Calculated properties

## CsLa₂CuSe₄ (130) in Cmcm, terminated by half a layer of Cu, with Cs beneath, from the bulk band edges
r2SCAN+rVV10 results
E_vac − E_CBM: 3.01 eV

## alpha-PbO2-type GeO2 in Pbcn, Si on Ge's site
r2SCAN with HSE06 band edges results
ZPL position for electron capture by a center of charge +1: 3.19 eV
E_rel (e⁻ capture at q = +1): 1.20 eV
mean energy of the phonons coupled to electron capture by a center of charge +1: 66 meV
lower bound on the HR factor for electron capture at charge +1: 18.1
classical energy barrier to non-radiative electron capture by the defect in charge state +1: 0.83 eV
luminescence peak if a centre of charge +1 captures an electron radiatively: 1.99 eV

## LaCoSeO₆ (101̄0) in P312, LaO₂-terminated, with Se beneath, from the bulk band edges
HSE06 results
E_vac − E_CBM: 0.91 eV

## Bi₂FeO₆ (101) in P4₂/mnm, O-terminated, with FeO beneath
r2SCAN results
E_vac − EF: 6.54 eV

## AgZn₃InS₅ in P1, S vacancy (VS), site 1a at 0.39 0.02 0.99
r2SCAN with HSE06 band edges results
remark: further charges may be stable
(2+/0) defect level above the top of the valence band: 0.79 eV
(2+/0) defect level below the bottom of the conduction band: 1.61 eV

## Zn0.9Cd0.1Te in P63mc, random alloy
r2SCAN+rVV10 results
ΔEf: -0.52 eV per atom

## MgTi3V5O16 in P1, (100) surface, ending in half a plane of O over O
r2SCAN results
E_vac − EF: 4.49 eV

## 3R-molybdenum sulfide selenide, neutral S vacancy (VS), S-rich
r2SCAN+rVV10 results
formation energy E_f: 3.31 eV